First-principles data

compound & system & theory & calculated minimum direct band gap [eV] & lab value \\
\hline
3C-carborundum & [001], [110] shear strain component = +2.4% & DFT-PBE & 4.358 & unstrained SiC (3C, F-43m): smallest direct gap = 6.0 eV (298 K) \\